compound & case & method & remark & adsorption energy for molecular (undissociated) adsorption, negative if favourable [eV] \\
\hline
α-cristobalite SiO2(101) with a surface OCH3 density of 4.9 nm⁻² & (dimethylamino)trimethylsilane adsorbed, 1.63 nm² supercell & r²SCAN+rVV10 & not checked against measurements; a lower, reacted state exists & -0.48 \\
bare (110) face of molybdenum & butanoic acid adsorbed, 1.12 nm² supercell & r²SCAN+rVV10 & - & -2.06 \\
bare (0001) face of ruthenium & RuO4 adsorbed on a full inhibitor layer of (dimethylamino)trimethylsilane (bound by SiMe3(NMe2) → SiC5H14N* + ½ H2; 1.9 per nm²), 1.57 nm² supercell & optB88-vdW//r²SCAN+rVV10 & not checked against measurements; the inhibitors move aside, over an unknown barrier & -2.37 \\
amorphous Si3N4 surface with 4.3 NH2 nm⁻² and 4.3 NH nm⁻² & MoF6 adsorbed on a full inhibitor layer of acetic acid (bound by AcOH + NH2* → C2H3O2* + NH3; 4.3 per nm²), less one molecule per cell,, 1.16 nm² supercell & optB88-vdW//r²SCAN+rVV10 & not checked against measurements; one patch of a glass that a learned potential made; the slab has a lower form & -0.78 \\